[r²SCAN+U] orthorhombic ZnMnSiO4 (space group Cmcm, No. 63): theoretical band-gap energy = 2.29 eV